Computed values

Crystal & Case & Method & Migration energy barrier [eV] \\
\hline
ZnAl$_{2}$O$_{4}$ spinel & Zn vacancy (V$_{Zn}$) diffusion, ion charge: 2, path: the easiest & HSE06 on a learned potential's paths & 0.71 \\